ScNi2Si2 [I4/mmm], r2SCAN structure / DFT-r2SCAN / Fermi velocity averaged over the Fermi surface: 4.85 ×10⁵ m/s
Si(100)-(2×1), with one NH2 and one H on each dimer, and every NH2 on the same side of the row, gain peak (mostly the scissor of NH2 bonded to Hf and Si) in the infrared difference spectrum (after less before, reacting groups only, field normal to the surface, 20 cm-1 line width) of the step N-H* + HfCl4 → N-HfCl3* + HCl, 1.2 nm² cell / r2SCAN+rVV10 (remark: the product may have lower forms) / harmonic vibrational wavenumber ν̃: 1537 1/cm